Simulation summary

Within r2SCAN, orthorhombic Li2AgNbS4 (Pmn21) is found to have an EFG V_zz (Li) of 0.023 ×10²¹ V/m², a Li-site field-gradient asymmetry parameter of 0.44, a Li quadrupolar coupling magnitude of 0.022 MHz, a maximum lithium nuclear quadrupole resonance (NQR) frequency of 0.011 MHz, an EFG V_zz (Ag) of 2.83 ×10²¹ V/m² and an Ag-site field-gradient asymmetry parameter of 0.28.